First-principles data

PF₂ on the mixed aluminum/rhodium-terminated RhAl (110) surface
functional: rev-vdW-DF2
minimum bond length from adsorbed-species phosphorus to surface rhodium: 2.25 angstrom
minimum bond length from adsorbed-species phosphorus to surface aluminum: 2.88 angstrom
length of the F–P bond in the adsorbed state: 1.61 angstrom